Simulation summary

Ba-Na-In compound Ba2NaIn in #225 by PET-OMAD-S (machine-learned potential) -> E_form -0.22 eV/atom
CoNi3V2Si6 in Fmm2 by PBEsol -> E_form -0.46 eV/atom